Calculated properties

SiH2CH3* → CH3* + SiH2* on Si-terminated tetragonal WSi2(112); RPBE//rev-vdW-DF2 (remark: not checked against measurements); reaction energy for separately adsorbed reactants and products -0.26 eV